Calculated properties

Compound & Space group & Method & Result \\
\hline
NaLiMgSe2 & P3m1 & r²SCAN & me* (DOS) 0.24 m₀; effective density of states in the conduction band at 300 K 2.9e+18 per cm³; energy separation between the two lowest conduction bands 2.12 eV; hole effective mass 1.7 m₀; valence band DOS mass 3.5 m₀; valence band effective density of states Nv at 300 K 1.6e+20 per cm³ \\
CaB3O4(OH)3·H2O & P21 & r²SCAN & formation enthalpy -2.07 eV/atom \\